Computed values

When Cl on O's site in amorphous Ga-Zn oxide (Ga:Zn = 5:1) (at an O site originally bonded to Ga at 1.85 Å, Ga at 1.85 Å, Ga at 1.89 Å) is calculated with r²SCAN (remark: a learned potential made the glass; not checked against measurements; one site in one model; the ion has left its site, so it's more like an interstitial near a neutral vacancy; a lower form of another sort isn't counted), the transition level below conduction band (+1/-1) is 0.04 eV. When vacancy-mediated hafnium diffusion in AlIr [Pm-3m] (on the Al sublattice, in a pair with one Al vacancy) is calculated with RPBE on r²SCAN geometries (remark: not checked against measurements), the solute-vacancy binding energy (positive if they attract) is 0.12 eV. When hydrogen substituting for selenium in zinc monoselenide (ZnSe) (charge state +1, off-center H, free-carrier scattering neglected, defect concentration 1×10²⁰ cm⁻³) is calculated with HSE06 (partly with r²SCAN force constants) + T-matrix and Boltzmann transport (remark: the same calculation in r2SCAN missed its lab check on dopants that give free carriers; the defect's scattering is probably a little low), the lattice thermal conductivity at 300 K (free paths limited by boundaries to 20 nm) is 2.99 W/(m K), the lattice thermal conductivity at 300 K (free paths limited by boundaries to 100 nm) is 4.83 W/(m K) and the lattice thermal conductivity at 300 K (free paths limited by boundaries to 1000 nm) is 7.14 W/(m K). We ran LAK on r²SCAN geometries on an O atom (bonded to 3 In and 1 Ga; 3.31 Å from the defect) at interstitial H (charge +1; as a hydroxyl; nearest metals Ga at 2.4 Å, In at 2.6 Å, Ga at 2.9 Å, In at 2.9 Å and In at 3.1 Å) in a-InGaO (In:Ga = 2:1) (remark: such values missed their lab check; a learned potential made the glass; the sign means little, as η is near 1) and found that its quadrupole coupling C_Q of ¹⁷O is -2.08 MHz. We ran r²SCAN on an O atom (bonded to 2 Ga and 1 Zn; 1.98 Å from the defect) at an O vacancy (charge +2; the missing O was bonded to 2 Ga and 1 Zn; nearest metals Ga at 1.8 Å, Zn at 2.5 Å, Ga at 2.6 Å, Ga at 2.7 Å and Ga at 3.4 Å) in a-GaZnO (Ga:Zn = 1:1) (remark: not checked against measurements; a learned potential made the glass; includes a lasting rearrangement of the glass; without the cell's charged background, about 0.2 eV higher per unit of positive charge; with the core hole its sign may differ) and found that its initial-state O 1s binding-energy shift (relative to its element's mean in the defect-free film) is 0.57 eV and its initial-state O 1s binding-energy shift (relative to the same atom without the defect) is 0.56 eV. When phosphorus substituting for oxygen in m-hafnium(IV) oxide (3-fold O site, q = +1, relaxed to an off-site P_i–V_O-like geometry, no phonon–carrier scattering, isotropic average) is calculated with r²SCAN + T-matrix and Boltzmann transport (remark: this method missed its lab check on dopants that give free carriers; the defect's scattering is probably a little low; the host's anharmonic force constants fit less well than usual), the threshold defect concentration (lowering the lattice thermal conductivity at 300 K by 10%) is 3.3e+19 cm⁻³ and the threshold defect concentration (lowering the lattice thermal conductivity at 300 K by 50%) is 5.1e+20 cm⁻³. When a C atom (in a molecule with no bond to the surface; bonded to N and 2 C; C-N 1.36 Å, C-C 1.40 to 1.41 Å) of intact adsorbed benzotriazole on hydroxylated α-Al2O3(0001) surface with 15.3 bridging OH groups per nm² (coverage 0.73 × 10¹⁴ cm⁻²) is calculated with r²SCAN on r²SCAN+rVV10 geometries, the Bader charge of C (ground state) is 0.35 e, the Bader charge of C (with the core hole, counting its charge) is -0.80 e and the adsorbate's gain of Bader electrons with the core hole (which overstates the charge transfer) is 0.09. We ran LAK with a full core hole on r²SCAN geometries on an O atom (neighbours Zn at 2.01 Å (which has 4 O), In at 2.11 Å (5 O), In at 2.20 Å (5 O), In at 2.32 Å (4 O); 3.29 Å from the defect) at an O vacancy (charge 0; the missing O was bonded to 3 In; nearest metals In at 1.4 Å, In at 2.1 Å, In at 2.4 Å, In at 3.3 Å and In at 3.3 Å) in a-InZnO (In:Zn = 2:1) (broadening width 1 eV, energies corrected to reproduce the experimental peak in ZnO) (remark: such values missed their lab check; a learned potential made the glass) and found that its onset of the O K-edge absorption (where the cross-section reaches 0.25 Mb) is 531.54 eV, its centroid of the O K-edge absorption (over 528 to 548 eV) is 538.02 eV, its peak energy of the O K-edge absorption (1st of 2 peaks) is 533.0 eV and its peak energy of the O K-edge absorption (2nd of 2 peaks) is 535.1 eV. When a lanthanum–nitrogen defect pair (La(Hf)–N(O)) in hafnium zirconate (HfZrO4) [Pc] (polar orthorhombic phase, Hf and Zr in alternate (001) planes, charge +1, spin 1/2, on the O site with 2 Hf and 2 Zr at a mean 2.19 Å, about C1 symmetry, nucleus: Zr with 7 O at 2.00 to 2.38 Å and 1 N at 2.15 Å, 2.15 Å from the atom with the most spin) is calculated with HSE06 (remark: this charge is never the stable one; the isotropic part is numerically unsure by about 3 MHz; the isotropic part lacks core polarization), the principal ⁹¹Zr hyperfine value (smallest in size) is 8.77 MHz, the principal ⁹¹Zr hyperfine value (middle in size) is 9.84 MHz and the principal ⁹¹Zr hyperfine value (largest in size) is 10.6 MHz. When Ni at the coincidence-site-lattice (CSL) interface of Cu(111) and trigonal Ta2N(0001) with Ta termination (A = 0.72 nm² per solute, coincidence lattice of 13:9 surface meshes, azimuthal rotation 13.9°, Ta2N strained by -1.2% and -1.2%) is calculated with RPBE (remark: the same calculation in r2SCAN missed its lab check; an idealized interface, with no sites tried inside the Ta2N; the conductor would break within itself first), the Rice-Wang change in the work of separation per solute atom (negative if embrittling) (solute on the Cu fracture surface) is 0.25 eV. We ran transition-state theory on r²SCAN+rVV10 on one triplet O2 molecule in amorphous phase of As2Se3 (at the bottleneck of one simulation cell, centered 2.51 Å from the nearest atom of the unperturbed glass, shortest guest–host contact O···As 2.64 Å) (remark: not checked against measurements; a learned potential made the glass; the search can miss sites where the gas takes an electron or reacts; what the saddle joins is unconfirmed; the barrier is only a lower bound for its path; uncertain by an order of magnitude or more; a real film may be far more permeable) and found that its log10 of the permeability in mol/(m s Pa) (that cell's, dilute gas, 25 °C) is -29.8, its log10 of the permeability in mol/(m s Pa) (that cell's, dilute gas, 200 °C) is -24.2 and its log10 of the permeability in mol/(m s Pa) (that cell's, dilute gas, 400 °C) is -21.3. We ran B3LYP-D4/C-PCM on the second transition state (TS2) of Si–Ge bond oxidation by H2O2 in water, Si(GeH3)(SiH3)(OH)–GeH3 SiGe model cluster (3 further explicit waters, etchant at 1 mol/L, multistep oxidation; at this point: Ge-O forms, Si-Ge breaks, O-O breaks and 4 H transfers) and found that its Si-Ge distance (bond to the leaving group) is 2.590 Å and its magnitude of the imaginary frequency is 169 cm-1. When antipolar orthorhombic (Pbca) ZrO2 doped with 6.25 cat.% Ga, charge-compensated by oxygen vacancies on 1.56% of the O sites (on a (001) polar-phase template at +1% epitaxial strain, in its own energetically favored orientation, one Zr30Ga2O63 quasirandom configuration) is calculated with HSE06 on r²SCAN+rVV10 geometries (remark: not checked against measurements), the energy relative to the polar Pca21 film is 13.2 meV per formula unit. When the gas-phase dissociation Te(NH2)(NHtBu)⁺ → Te(NH2) + NHtBu⁺ (rearranged) is calculated with ωB97M-V//ωB97X-D3(BJ) (remark: not checked against measurements; the ion is at best metastable), the dissociation energy at 0 K is -0.22 eV. When an O atom (bonded to 2 Ga and 1 Zn; 3.38 Å from the defect) at interstitial H (charge -1; as H on metal; nearest metals Ga at 1.7 Å, In at 2.1 Å, Zn at 3.5 Å, Ga at 3.6 Å and Ga at 3.8 Å) in amorphous In-Ga-Zn oxide (In:Ga:Zn = 1:2:1) is calculated with r²SCAN (remark: not checked against measurements; a learned potential made the glass; usually not the lowest form at this charge; includes a lasting rearrangement of the glass; without the cell's charged background, about 0.2 eV higher per unit of positive charge; with the core hole its sign may differ), the initial-state O 1s binding-energy shift (relative to its element's mean in the defect-free film) is 0.55 eV and the initial-state O 1s binding-energy shift (relative to the same atom without the defect) is 0.12 eV. We ran LDA on r²SCAN+rVV10 geometries on a wurtzite Al0.67Sc0.33N(0001) thin-film capacitor with its top and bottom Pt(111) electrodes shorted together (8 cation planes thick, ordered alloy with zigzag chains of the rarer cation, fcc Pt strained to fit the film, single domain, with 1/3 F added for each outermost cation at its top interface, at the top electrode) (remark: the same calculation in r2SCAN+rVV10 missed its lab check; an interface reacted; includes any change in the interface's bonding) and found that its change in the electron barrier on polarization switching (pointing away from the electrode minus toward it) is 1.05 eV. When Al on Si's site next to Ti on Hf's site in HfSiO4 [I41/amd] (in its lowest form at each charge) is calculated with DD-r²SCAN (remark: the supercell may bias an open shell's anisotropy; not checked against measurements), the lowest principal value of the elastic dipole (positive if it expands the crystal) (charge 0) is -7.9 eV, the middle principal value of the elastic dipole (positive if it expands the crystal) (charge 0) is -0.7 eV and the highest principal value of the elastic dipole (positive if it expands the crystal) (charge 0) is 4.6 eV. We ran HSE06 on r²SCAN geometries on an In atom (bonded to 5 O; 2.64 Å from the defect) at interstitial H (charge -1; as a hydroxyl; nearest metals In at 2.6 Å, In at 2.7 Å, In at 2.7 Å, In at 3.0 Å and In at 3.1 Å) in a-InZnO (In:Zn = 5:1) (remark: such values missed their lab check, which had only other elements; a learned potential made the glass; it may ionize in a larger cell; metals trap two of the electrons, and in HSE06 such forms are almost never as stable as charge +1; includes a lasting rearrangement of the glass) and found that its quadrupole coupling C_Q of ¹¹⁵In is -243 MHz. We ran HSE06 on r²SCAN geometries on a Ga atom (bonded to 4 O and 1 H; to 5 O without the defect; 1.98 Å from the defect) at an O vacancy holding two H (charge 0; as two H on metals; the missing O was bonded to 3 Ga; nearest metals Ga at 1.7 Å, Ga at 2.1 Å, Ga at 2.9 Å, Ga at 3.2 Å and Ga at 3.5 Å) in Ga2O3 (amorphous) (remark: such values missed their lab check; a learned potential made the glass) and found that its quadrupole coupling C_Q of ⁷¹Ga is 32.8 MHz. We ran rev-vdW-DF2 on MoCp2Cl2 adsorbed on Mo(110) precovered with 14.3 Zn per nm² (periodic surface cell of 1.75 square nanometres) (remark: this method missed its lab check on clean surfaces; an adsorbed state may be short-lived; it may split as it lands; the clean surface was searched harder than the layer; it binds differently on the clean surface) and found that its change in adsorption energy from the clean surface (positive if weaker) is 2.06 eV. When the product complex of the gas-phase ligand exchange Rh(hfac)(CO)2 + SiH2Cl2 → RhCl(CO)2 + SiH2ClOC(CF3)(CHC(CF3)(O)) (singlet; hfac: hexafluoroacetylacetonate) is calculated with ωB97X-D3(BJ), the Si-O distance (bond that the reaction forms) is 1.81 Å and the Si-O Mayer bond order (bond that the reaction forms) is 1.42. When the reaction Rh(CH2CHCH2)(CO)2* + O* → Rh(CH2CHCH)(CO)2* + OH* on the Rh(100) surface is calculated with rev-vdW-DF2 (remark: this method missed its lab check), the activation barrier from the separately adsorbed reactants is 0.84 eV. We ran HSE06 on a manganese–scandium defect pair (Mn(Ga)–Sc(Ga)) in gallium mononitride (GaN) (charge +1, spin 3/2, about Cs symmetry, nucleus: Ga with 4 N at 1.93 to 1.97 Å, 3.19 Å from the atom with the most spin, mean of 2 alike) (remark: the isotropic part lacks core polarization) and found that its isotropic ⁶⁹Ga hyperfine coupling a is 28.0 MHz and its axial ⁶⁹Ga hyperfine coupling b (A∥ = a + 2b) is 1.97 MHz. When AlP (F-43m) at 6.25% Be occupancy of the Al site (1.5×10²¹ Be atoms per cm³) (neutral dopants arranged periodically, fixed undoped r2SCAN cell, without spin-orbit interaction) is calculated with TASK on r²SCAN geometries (remark: the same calculation in HSE06 missed its lab check), the optical effective mass (undoped host with as many holes in rigid bands) is 0.653 m_e and the unscreened plasma energy (undoped host with as many holes in rigid bands) is 1.79 eV.